Calculated properties

Y4CS3 (space group I4/mmm), Cl substituting for S (site 1 of 2), 1 in 12 / r2SCAN / lattice parameter along the a axis 5.442 angstrom / cell length c 10.93 angstrom / mean distance between the dopant and its 6 nearest neighbours 2.908 angstrom / relative change in volume per atom 0.200 %
TiMoSi (space group Pnma), neutral interstitial N atom (N_i), 24-atom cell / HSE06 / density of states N(E) averaged over approximately EF ± 0.4 eV 0.393 states/eV per atom
TaSe4(110) surface (space group P4/mcc), 8.3 Å film / r2SCAN / workfunction 4.11 eV
PdAg5Sn2 (space group P3m1), (11-20) surface, 7.7 Å film / MVS / workfunction 4.20 eV
Rb2LiAlH6 (space group Fm-3m), (110) surface, 8.4 Å film / HISS / electron affinity (EA) 1.86 eV
Mg4SnSeS2Te2 (space group Pm) / WC (remark: doubtful: it includes the strain energy of another functional's geometry) / formation enthalpy -0.97 eV/atom
ScBiSb2Se6 (space group Cm), sheet, 2 layers / r²SCAN+rVV10 / CBM effective mass 0.22 m_e
Ti3ZrO (space group Pm-3m) / PBEsol / density of states N(E) averaged over approximately EF ± 0.4 eV 0.921 states/eV per atom